Compound & System & Method & Remark & Result \\
\hline
c-In$_2$O$_3$ & Sn$_\text{In}$ center, +1 charge state, on the S$_6$ indium site & HSE06 hybrid DFT & - & nearest-neighbor Sn–O distance (6 O atoms) 2.09 Å; spring constant along the Sn–O axis for each of the 6 nearest O atoms 6.3 eV/Å² \\
adsorbed hafnium atom on the Al-terminated (001) facet of Al$_3$Hf in the D0_22 phase & surface atoms displaced to the lowest-energy structure found in the as-cut cell & r2SCAN meta-GGA & not checked against measurements; its lowest form is Hf on Al's site plus Al adatom; uses lower magnetic states in which it wasn't relaxed & effective formation energy E$_f$,eff at T = 300 °C, referenced to the stoichiometric bulk 0.73 eV \\